We ran r2SCAN-D4/SMD//B3LYP-D4 with no outer waters on the aqueous conversion of [MoO(O2)3]²⁻ (roughly pentagonal bipyramidal, singlet, ligand bound by 6 O) to [MoO(HO2)(O2)2(OH)]²⁻ (pentagonal bipyramidal, singlet, ligand bound by 5 O, protonated at O) (balanced by liquid water; ligand, in any protonation state: peroxide) (remark: not checked against measurements) and found that its standard Gibbs energy change at 25 °C is 22.4 kJ/mol.

We ran PBE0-D3(BJ)/SMD//B3LYP-D4 with no outer waters on the aqueous conversion of [Au(C6H4N3)(H2O)] (linear, singlet, ligand bound by 1 ring N) to [Au(C6H5N3)(OH)] (linear, singlet, ligand bound by 1 ring N, protonated at ring N) (balanced by liquid water; ligand, in any protonation state: benzotriazole) (remark: not checked against measurements) and found that its standard Gibbs energy change at 25 °C is -4.4 kJ/mol.

When the aqueous conversion of [Zn(H2PO4)2(H2O)3] (trigonal bipyramidal, singlet, ligand bound by 2 phosphoryl O, protonated at phosphoryl O ×4) to [Zn(H2PO4)2(H2O)4] (octahedral, singlet, ligand bound by 2 phosphoryl O, protonated at phosphoryl O ×4) (balanced by liquid water; ligand, in any protonation state: phosphate) is calculated with ωB97M-V/SMD//B3LYP-D4 with no outer waters (remark: not checked against measurements), the standard Gibbs energy change at 25 °C is 1.5 kJ/mol.

We ran PBE0-D3(BJ)/SMD//B3LYP-D4 with no outer waters on the aqueous conversion of [Cu(H2NSO3)(H2O)5]⁺ (octahedral, doublet, ligand bound by 1 amide N) to [Cu(H2NSO3)(H2O)4]⁺ (square pyramidal, doublet, ligand bound by 1 amide N) (balanced by liquid water; ligand, in any protonation state: sulfamate) (remark: not checked against measurements) and found that its standard Gibbs energy change at 25 °C is 2.8 kJ/mol.

When the aqueous conversion of [Pb(NO3)(H2O)4]⁺ (roughly square pyramidal, singlet, ligand bound by 1 O) to [Pb(NO3)(H2O)4]⁺ (pentagonal pyramidal, singlet, ligand bound by 2 O) (ligand, in any protonation state: nitrate) is calculated with r2SCAN-D4/SMD//B3LYP-D4 with no outer waters (remark: not checked against measurements), the standard Gibbs energy change at 25 °C is -8.1 kJ/mol.

We ran PBE0-D3(BJ)/SMD//B3LYP-D4 with no outer waters on the aqueous conversion of [VO(C6H7O7)(OH)(H2O)]⁺ (distorted octahedral, singlet, ligand bound by 1 alcohol O and 2 carboxyl O, protonated at carboxyl O ×3) to [VO(C6H7O7)(OH)(H2O)2]⁺ (octahedral, singlet, ligand bound by 1 alcohol O and 1 carboxyl O, protonated at carboxyl O ×3) (balanced by liquid water; ligand, in any protonation state: citrate) (remark: not checked against measurements) and found that its standard Gibbs energy change at 25 °C is 5.2 kJ/mol.

We ran ωB97M-V/SMD//B3LYP-D4 with no outer waters on the aqueous conversion of [Co(C2H6O2)(H2O)4]²⁺ (octahedral, quartet, ligand bound by 2 alcohol OH, protonated at coordinated alcohol O ×2) to [Co(C2H6O2)(H2O)5]²⁺ (octahedral, quartet, ligand bound by 1 alcohol OH, protonated at alcohol O and coordinated alcohol O) (balanced by liquid water; ligand, in any protonation state: ethylene glycol) (remark: not checked against measurements) and found that its standard Gibbs energy change at 25 °C is 8.1 kJ/mol.

We ran ωB97M-V/SMD//B3LYP-D4 with no outer waters on the aqueous conversion of [Bi(C2H8NO)(OH)(H2O)5]³⁺ (distorted pentagonal bipyramidal, singlet, ligand bound by 1 alcohol OH, protonated at amine N and coordinated alcohol O) to [Bi(C2H7NO)(H2O)6]³⁺ (dodecahedral, singlet, ligand bound by 1 alcohol OH and 1 amine N, protonated at coordinated alcohol O) (balanced by liquid water; ligand, in any protonation state: ethanolamine) (remark: not checked against measurements) and found that its standard Gibbs energy change at 25 °C is -3.5 kJ/mol.